Formula, Symmetry, Functional, Remark, Energy of mixing from SnSiC2 and SnGeC2 in the R3m structure [meV/atom]
Sn3Si2GeC6, Cm, PW91, doubtful: it includes the strain energy of another functional's geometry, -2.257